Computed values

AlB7P6As2 in P3m1, neutral B interstitial, 48-atom cell, from the pure elements by r²SCAN → formation energy E_f 0.91 eV
Ca2Rh2Fe2As3P in C2 by SevenNet-l3i5 (machine-learned potential) → formation energy -0.71 eV atom⁻¹